Simulation summary

Compound & Symmetry & Case & Theory & Remark & Result \\
\hline
Ti$_5$SnSi$_2$ & I4/mcm & - & r²SCAN & - & electronic DOS in a window of about ±0.4 eV centered on the Fermi energy 1.097 states/eV per atom \\
SrCa$_3$Ge$_4$O$_{12}$ & Pm & - & SevenNet-l3i5 (machine-learned potential) & - & volume 11.0 Å³/atom \\
EuSrTi$_2$O$_6$ & I$\bar{4}$2m & -0.75% (001) biaxial strain & MACE-MPA-0 (machine-learned potential) & - & volume 12.1 Å³/atom \\
PtS$_2$ & R$\bar{3}$m & at 6 GPa & HSE06+D3 & - & computed minimum direct band gap 1.912 eV \\
Ba$_6$MgAu & I4/mmm & - & GGA-PBEsol & - & bulk modulus 14 GPa \\
YNi$_2$Ge & P6$_3$/mmc & - & GGA-PBEsol & - & electronic DOS in a window of about ±0.2 eV centered on the Fermi energy 0.629 states/eV per atom \\
NbCo$_4$Mo$_5$ & P4/mmm & - & PET-OMat-S (machine-learned potential) & doubtful: it relaxed to a cell whose proportions differ from the given one's by over 8% & lowest optical phonon frequency at Γ (imaginary shown as negative) 59.50 1/cm \\
In$_3$GaP$_2$As$_2$ & C2 & - & PBEsol0 & doubtful: the result may owe much to the strain of another method's geometry & computed VBM–CBM gap 1.41 eV \\